Calculated properties

rev-vdW-DF2 predicts that wurtzite cadmium sulfide (space group #186) has a theoretical electronic band gap of 0.93 eV. In the lab, it shows a band gap of 2.42 eV (bulk).
PBEsol predicts that B2 FeCo has a θ$_{D}$^el of 504.5 K.
PBE gives α′-Ag$_{3}$In (space group #221) (remark: without LO-TO splitting) a top zone-centre optical mode of 140 cm^-1.
PBEsol predicts that TiVMnFe (space group #99) (at 10 GPa) has a lattice parameter along the a axis of 2.843 Å, a c-axis lattice parameter of 5.710 Å, a crystal density of 7.540 g/cm3, a mean distance to the closest neighbouring atom of 2.446 Å, a shortest Fe–neighbor distance in the first coordination shell of 2.456 Å and a first-shell Fe bond distance (max.) of 2.955 Å.
PBEsol predicts that Zr4CN3 (space group R-3m) (+0.75% biaxial strain in the (10-10) plane) has an average volume per atom of 12.2 Å³/atom.
WC predicts that GeSi4C5 (space group I-4m2) (+2.4% uniaxial strain along [110]) (remark: doubtful: it includes the strain energy of another functional's geometry) has an E$_{strained}$ − E$_{unstrained}$ of 5.069 meV atom⁻¹.
PBEsol predicts that YScGaN$_{3}$ (space group #8) (under biaxial strain of +4.5% in the (001) plane) has an average volume per atom of 12.5 Å³/atom.
MEAM (force field) predicts that Mg$_{2}$Al$_{5}$ (space group #139) (-1.2% strain applied along the [110] axis) has an E$_{strained}$ − E$_{unstrained}$ of 0.438 meV atom⁻¹ and a σ (uniaxial, tension positive) of -0.637 GPa.
PBE+D3(BJ) predicts that Sn$_{3}$MgO$_{4}$ (space group #38) (under biaxial strain of +0.8% in the (001) plane) (remark: without LO-TO splitting) has a top zone-centre optical mode of 554 cm^-1.
LDA predicts that HfZrTa$_{2}$Te$_{8}$ (space group #10) (-1.2% strain applied along the [010] axis) has a N(E) within ~0.4 eV of E$_{F}$ of 0.475 states/eV per atom.
EAM (force field) predicts that Mg7Ti (space group Fm-3m) has a bulk modulus B of 47 GPa.
r2SCAN predicts that Mg$_{2}$CoAg (space group #123) (remark: doubtful) has a N(E) within ~0.2 eV of E$_{F}$ of 0.461 states/eV per atom.
PBE predicts that zinc-blende tantalum carbide (remark: without LO-TO splitting) has a top zone-centre optical mode of 630 cm^-1.
LDA+U predicts that TaNbV$_{2}$O$_{10}$ (space group #38) (under biaxial strain of +1% in the (001) plane) has a theoretical smallest valence-to-conduction band gap at the same k-point of 1.802 eV.
PBE+U predicts that AgTlCrO$_{3}$ (space group #62) has a largest atomic spin magnetic moment of 2.890 Bohr magnetons.
SevenNet-0+D3(BJ) (machine-learned potential) gives rhombohedral In4S2SeTe (space group R3m) an average volume per atom of 28.6 Å³/atom.
LDA gives In$_{3}$Ga$_{3}$NAs$_{5}$ (space group #6) (-1.6% strain applied along the [001] axis) an E$_{strained}$ − E$_{unstrained}$ of 2.250 meV atom⁻¹ and a σ (uniaxial, tension positive) of -1.994 GPa.
PET-OMat-S+D3(BJ) (machine-learned potential) predicts that ScSb$_{3}$Se$_{2}$Te$_{4}$ (space group #160) (remark: without LO-TO splitting) has a top zone-centre optical mode of 244 cm^-1.
PW91 gives Hf$_{2}$Zr$_{3}$O$_{10}$ (space group #166) (at 2 GPa) an effective mass of electrons of 0.88 m0.
PBE+D3(BJ) gives AgLi$_{7}$O$_{4}$ (space group #166) a harmonic average of the effective mass of holes over crystal directions of 2.081 m0.
PBE+D3(BJ) gives Mg$_{2}$PBr (space group #160) a bulk modulus B of 32 GPa.
r2SCAN predicts that B2 RuTa (space group Pm-3m) (remark: without LO-TO splitting) has a top zone-centre optical mode of 139 cm^-1.
PET-OMat-S (machine-learned potential) predicts that Ta$_{3}$GeSn$_{2}$ (space group #156) has a formation enthalpy of 0.41 eV/atom.
PBEsol predicts that Si$_{6}$C (space group #160) has an average volume per atom of 17.1 Å³/atom.